DFT results

| Formula | Symmetry | System | Theory | Remark | Result | experiment |
|---|---|---|---|---|---|---|
| ordered Ge0.75Si0.25C | Pm, monoclinic | - | PBEsol | - | formation energy 0.76 eV/atom | - |
| BaPbTe2 | R-3m, rhombohedral | - | B3PW91 | - | theoretical smallest direct gap 2.622 eV | - |
| Na3VO4 | P-43m | - | PBEsol | - | Poisson's ratio (Hill average) 0.329; longitudinal speed of sound in a polycrystal 5.510 km/s; transverse speed of sound in a polycrystal 2.784 km/s; elastic Debye temperature 378.8 K | - |
| Sc2InGaN4 | P3m1, trigonal | -0.8% uniaxial deformation along [0001] | r²SCAN | - | mean transverse strain 0.266 % | - |
| Al5N2As3 | I-4m2, tetragonal | - | r²SCAN | - | formation energy -0.72 eV/atom | - |
| BaAl2S2Se2 | Cccm, orthorhombic | - | AK13 | - | hole mass (harmonic mean over directions) 1.099 m_e | - |
| ordered Mg0.4Zn0.6S | R3m, rhombohedral | - | AM05 | - | theoretical smallest direct gap 2.314 eV | - |
| Cs3NaMoWO8 | P3m1, trigonal | -1% (0001) biaxial strain | PET-MAD-S 1.6 (machine-learned potential) | - | volume 20.2 Å³/atom | - |
| SrCaBi2O6 | R3 | -0.75% biaxial strain in the (10-10) plane | revPBE0 | - | volume 15.4 Å³/atom | - |
| Bi2Se2Te | Immm | - | r²SCAN | - | formation energy -0.29 eV/atom | Bi2Se2Te (R-3m): formation enthalpy -128 kJ/mol |
| zirconium disulfide | R-3m, rhombohedral | - | r2SCAN+D3(BJ) | - | lowest optical phonon at the zone centre (negative if imaginary) 20.72 cm⁻¹ | - |
| K3P | P63/mmc | - | LDA | - | theoretical smallest direct gap 0.389 eV | - |
| BaMgAl | I4/mmm, tetragonal | - | r²SCAN | - | lattice constant a 4.870 Å; lattice constant c 16.21 Å; density 3.259 g/cm³; mean distance to the nearest neighbour 3.147 Å | - |
| FeCr2S4 | C2/m | at 6 GPa | HSE03 | - | density of states within about 0.2 eV of the Fermi level 0.245 states/eV per atom | - |
| BaBS3 | P1, triclinic | - | HSE06 | - | theoretical band gap 2.51 eV | - |
| SnPbS2 | R-3m | - | N12 | - | volume 25.1 Å³/atom | - |
| CaMgIn | P4/nmm, tetragonal | - | PET-OMAD-S (machine-learned potential) | - | shear modulus (Hill average) 12.30 GPa; Young's modulus (Hill average) 33.01 GPa; elastic constant C11 39.18 GPa; elastic constant C12 35.40 GPa; elastic constant C13 28.70 GPa; elastic constant C33 49.03 GPa | - |
| Ba2P | I41/amd, tetragonal | - | MACE-MPA-0 (machine-learned potential) | - | volume 47.5 Å³/atom | - |
| SnPb3F4Br4 | Cm, monoclinic | +1.6% uniaxial deformation along [010] | rVV10 | - | lattice constant a 12.22 Å; lattice constant b 9.158 Å; lattice constant c 6.532 Å; density 5.823 g/cm³; mean distance to the nearest neighbour 2.585 Å; shortest distance from Sn to its first shell of neighbours 2.201 Å | - |
| barium hexafluorotitanate | Fm-3m, cubic | - | PBEsol | without LO-TO splitting | highest zone-center phonon frequency 621 cm-1 | - |
| Cu2InAlSe4 | I-42m, tetragonal | - | TASK | - | mean electron effective mass 0.16 m_e | - |
| CdScAsSe | R3m, rhombohedral | - | PBEsol | - | elastic constant C13 45.36 GPa; elastic constant C33 76.67 GPa; elastic constant C44 7.76 GPa; Poisson's ratio (Hill average) 0.415; longitudinal speed of sound in a polycrystal 3.823 km/s; transverse speed of sound in a polycrystal 1.454 km/s | - |
| Sn3S5Se | P3m1 | on the lattice of V3S5Se | rVV10 | without LO-TO splitting | highest zone-center phonon frequency 333 cm-1 | - |
| V5Al | Cmmm, orthorhombic | - | HISS | - | lowest optical phonon at the zone centre (negative if imaginary) 155.4 cm⁻¹ | - |